Calculations on an O atom (bonded to 1 In and 3 Zn; 2.52 Å from the defect) at an O vacancy holding two H (charge 0; as two H on metals; the missing O was bonded to 3 In; nearest metals In at 2.0 Å, In at 2.3 Å, In at 2.8 Å, Zn at 3.5 Å and Zn at 3.6 Å) in amorphous indium zinc oxide with an atomic In:Zn ratio of 1:5 with r2SCAN (remark: such values missed their lab check; a learned potential made the glass) yield a NQCC C_Q for ¹⁷O of -2.20 MHz and a quadrupolar asymmetry parameter η_Q of 0.15.